DFT results

- Li7TaS6 (R3): LDA (remark: doubtful) me* 0.66 m₀
- Mo2SSe3 (Imm2), +2% biaxial strain in the (010) plane, other dimensions held: GFN1-xTB (tight binding) (remark: doubtful: it relaxed to a cell whose proportions differ from the given one's by over 8%) me* 0.89 m₀
- wurtzite gallium(III) phosphide, +0.5% strain applied along the [1-100] axis: TASK (remark: doubtful) me* 0.32 m₀ [lab value: GaP (F-43m): electron mass 0.25 m_e (n-type, cyclotron mass, B along [100], pulsed-field cyclotron resonance)]
- ZnSiN2 (R3m), at 5 GPa: LDA me* 0.27 m₀